DFT results

The (110) surface of V3Ru2 (P4/mmm) (6.3 Å thick) was studied in vdW-DF3-opt1 (remark: doubtful), where its density of states within about 0.2 eV of the Fermi level equals 1.175 states/eV per atom.

Within r²SCAN+rVV10, PdNiGe (P-62m) is found to have a density of states within about 0.2 eV of the Fermi level of 0.280 states/eV per atom.

CuInSn2 (P4/mmm) was studied in AM05, where its density of states within about 0.2 eV of the Fermi level equals 0.418 states/eV per atom.

The (010) surface of MnCoAlB2 (Amm2) (10.1 Å thick) was studied in hybrid DFT (HSE06), where its density of states within about 0.2 eV of the Fermi level equals 0.293 states/eV per atom.

Within DFT (PBEsol), Y4RuIr2 (R-3m) is found to have a density of states within about 0.2 eV of the Fermi level of 0.476 states/eV per atom, a shear modulus (Hill average) of 39.90 GPa, a Young's modulus (Hill average) of 106.5 GPa, an elastic constant C11 of 157.5 GPa, an elastic constant C12 of 80.10 GPa and an elastic constant C13 of 87.49 GPa.

The (010) surface of MnCoGe (Pnma) (5.6 Å thick) was studied in HSEsol (remark: doubtful), where its density of states within about 0.2 eV of the Fermi level equals 0.235 states/eV per atom and its spin polarisation near the Fermi level equals 11.81 %.

Within hybrid DFT (HSE06), the (100) surface of Hf2ZnSi (P21/m) (9.9 Å film) is found to have a density of states within about 0.2 eV of the Fermi level of 0.586 states/eV per atom.

The (001) surface of Ti6CO2 (Pnnm) (8.9 Å thick) was studied in DFT (r2SCAN), where its density of states within about 0.2 eV of the Fermi level equals 0.793 states/eV per atom.